Compound & System & Functional & Remark & Gibbs energy of the product complex relative to the separated reactants (25 °C) [kJ/mol] \\
\hline
the aqueous oxidation of the Ga-P bond of Ga(OH)2(H2O)-PH2 (a cluster model of GaP) by H2O2 & 4 further explicit waters, etchant at 1 mol/L, multistep oxidation & PBE0-D3(BJ)/SMD//B3LYP-D4 & this method missed its lab check; includes the metal's uptake of water; the metal may hold too few waters & -339.0 \\
reaction of HF with Si(OH)$_{2}$F–OSi(OH)$_{3}$ (model compound for SiO$_{2}$) that cleaves the Si–O linkage in aqueous solution & plus 4 explicit H2O, etchant conc. 1 M, proceeding associatively & PBE0-D3(BJ)/SMD//B3LYP-D4 & this method missed its lab check & 5.9 \\
the aqueous cleavage of the Si-N bond of SiF3-N(CH3)SiH3 (a cluster model of SiCN) by OH⁻ & 3 further explicit waters, etchant at 1 mol/L, associative path & LC-ωPBE-D3(BJ)/SMD//B3LYP-D4 & this method missed its lab check & -95.0 \\
Si–Ge oxidation by H$_{2}$O$_{2}$(aq) in SiGe modeled as the SiH$_{2}$(GeH$_{3}$)-GeH$_{3}$ cluster & reactants plus 6 explicit H2O, etchant conc. 1 M, multistep oxidative route & LC-ωPBE-D3(BJ)/SMD//B3LYP-D4 & this method missed its lab check; a structure keeps a stray imaginary mode & -387.7 \\
H$_{3}$PO$_{4}$-assisted hydrolysis of the Si-O bond of Si(CH$_{2}$NH$_{2}$)(OH)$_{2}$-OSiH$_{3}$ in water (cluster model of a low-k film or silane monolayer) & plus 3 explicit H2O, etchant conc. 1 M, proceeding associatively & PBE0-D3(BJ)/SMD//B3LYP-D4 & this method missed its lab check & -20.7 \\
acid hydrolysis of the Si–O bond in SiF$_{3}$-OHf(OH)$_{3}$ (hafnium silicate cluster model) with H$_{3}$O⁺ in aqueous solution & plus 3 explicit H2O, etchant conc. 1 M, proceeding associatively & ωB97M-V/C-PCM//B3LYP-D4 & this method missed its lab check; includes the metal's uptake of water; the metal may hold too few waters; forms with a further bridge, which can be much lower, were left out & -39.8 \\
aqueous cleavage of the Si-Si bond of SiH(OSiH3)(SiH3)-SiH3 (a cluster model of silicon's native oxide) by water (helped by NH3) & plus 3 explicit H2O, etchant conc. 1 M, proceeding associatively & ωB97M-V/SMD//B3LYP-D4 & this method missed its lab check & -77.7 \\
SiGe etching by aqueous OH⁻ plus N(CH$_{3}$)$_{4}$⁺ (cluster GeH$_{2}$(OH)-SiH$_{3}$, Ge-Si bond broken) & associative mechanism, 3 additional explicit waters, preformed etchant complex at 1 mol/L & r2SCAN-D4/SMD//B3LYP-D4 & this method missed its lab check & -8.1 \\
the aqueous cleavage of the Si-O bond of SiF-O at a corner of the cube Si8O12, whose other corners bear H (a cluster model of SiO2) by HF & 3 further explicit waters, etchant at 1 mol/L, associative path & r2SCAN-D4/SMD//B3LYP-D4 & this method missed its lab check & 22.4 \\
aqueous cleavage of the Ge-O bond of Ge(GeH3)(OH)2-OGeH3 (a cluster model of germanium's native oxide) by HF with H3O⁺ & associative mechanism, 3 additional explicit waters, preformed etchant complex at 1 mol/L & r2SCAN-D4/SMD//B3LYP-D4 & this method missed its lab check & 0.0 \\
reaction of H$_{3}$PO$_{4}$ with Si(OH)$_{3}$–OSi(OH)$_{3}$ (model compound for SiO$_{2}$) that cleaves the Si–O linkage in aqueous solution & plus 2 explicit H2O, etchant conc. 1 M, proceeding associatively & ωB97M-V/C-PCM//B3LYP-D4 & this method missed its lab check & 11.2 \\
Ge–O bond cleavage of the Ge(GeH$_{3}$)$_{2}$(OH)–OGeH$_{3}$ cluster (native GeOx model) by H$_{3}$PO$_{4}$ in water & plus 3 explicit H2O, etchant conc. 1 M, proceeding associatively & ωB97M-V/SMD//B3LYP-D4 & this method missed its lab check & -2.1 \\
breaking of the Hf-O bond in a cluster model of HfO$_{2}$, Hf(OH)$_{3}$-OHf(OH)$_{3}$, on reaction with F⁻ in the aqueous phase & extra explicit waters: 2, etchant: 1 M, path: new group binds to the metal first & PBE0-D3(BJ)/SMD//B3LYP-D4 & this method missed its lab check; includes the metal's uptake of water; the metal may hold too few waters; forms with a further bridge, which can be much lower, were left out & -51.6 \\
OH⁻-induced Si–Si cleavage of Si(SiH$_{3}$)(OH)$_{2}$-SiH$_{3}$ in water (cluster model for Si) & plus 2 explicit H2O, etchant conc. 1 M, proceeding associatively & r2SCAN-D4/SMD//B3LYP-D4 & this method missed its lab check & -130.6 \\
cleavage of the B–O bond in the borosilicate glass model cluster B(OH)$_{2}$-OSi(OH)$_{3}$ by aqueous HCl & associative mechanism, 3 additional explicit waters, preformed etchant complex at 1 mol/L & LC-ωPBE-D3(BJ)/SMD//B3LYP-D4 & this method missed its lab check & 52.8 \\